Computed values

We ran r²SCAN+U on Ni2TiO4 (Fd-3m) and found that its average Ni vibrational frequency ω_av is 228 cm^-1, its average Ti vibrational frequency ω_av is 363 cm^-1 and its average O vibrational frequency ω_av is 440 cm^-1.
We ran r²SCAN + SOC on InNi2SbTi2 (#122) (remark: The undoped crystal's own electrons and holes change the coefficient by 10 μV/K or more up to 10¹⁹ per cm³ at 600 K and up to 10²⁰ at 900 K, and the second set's often at heavier doping and lower temperature too. Those values, of which some even have their sign reversed, hang on the gap, and on giving electrons and holes the same relaxation time. HSE06 gives these bands a gap of 0.60 eV) and found that its intrinsic carrier concentration at 300 K is 4.9e+15 cm^-3, its intrinsic carrier concentration at 600 K is 2.6e+18 cm^-3 and its intrinsic carrier concentration at 900 K is 2.8e+19 cm^-3.
When CdBeO2 (I-42d) (at 300 K) is calculated with DFT (r2SCAN), the median heat-carrier MFP is 70 nm, the median group speed of heat-conducting phonon modes is 2.9 km s⁻¹ and the median lifetime of the phonons responsible for heat conduction is 19 ps.
When gallium antimonate (#109) (calculated at 300 K) is calculated with DFT (r2SCAN), the 50% thermal conductivity accumulation frequency is 95 cm^-1 and the 90% thermal conductivity accumulation frequency is 216 cm^-1.